Calculated properties

With HSE06, we obtain for a V(Ga)-O(N) pair in gallium(III) nitride (charge -1, spin 1/2, about C1 symmetry, nucleus: Ga with 4 N at 1.95 to 1.96 Å, 3.49 Å from the atom with the most spin) (remark: the isotropic part lacks core polarization) an isotropic hf interaction constant a of ⁶⁹Ga of -7.32 MHz and a ⁶⁹Ga anisotropic hyperfine parameter b (A∥ = a + 2b) of 0.47 MHz.
Calculations on the Co(Ga) defect in IGZO [P2/m] (Ga and Zn ordered in rows, charge +1, spin 3/2, about Cs symmetry, nucleus: Ga with 5 O at 1.86 to 2.14 Å, 3.32 Å from the atom with the most spin, mean of 2 alike) with DD-PBE0 on HSE06 geometries (remark: the ground state is unsure; the isotropic part lacks core polarization) yield an isotropic hf interaction constant a of ⁶⁹Ga of 5.42 MHz and a ⁶⁹Ga anisotropic hyperfine parameter b (A∥ = a + 2b) of 1.22 MHz.
Calculations on the As(i) defect in gallium(III) arsenide (charge 0, spin 1/2, about Cs symmetry, nucleus: Ga with 4 As at 2.35 to 2.50 Å, 2.35 Å from the atom with the most spin) with PBEsol on HSE06 geometries (remark: the isotropic part lacks core polarization) yield an isotropic hf interaction constant a of ⁶⁹Ga of -35.0 MHz and a ⁶⁹Ga anisotropic hyperfine parameter b (A∥ = a + 2b) of -1.42 MHz.
Calculations on the N(i) defect in β-gallium(III) oxide (charge +2, spin 1/2, about C1 symmetry, nucleus: Ga with 6 O at 1.90 to 2.05 Å, 2.77 Å from the atom with the most spin) with DD-PBE0 on HSE06 geometries (remark: the isotropic part lacks core polarization) yield an isotropic hf interaction constant a of ⁶⁹Ga of 125 MHz and a ⁶⁹Ga anisotropic hyperfine parameter b (A∥ = a + 2b) of 7.42 MHz.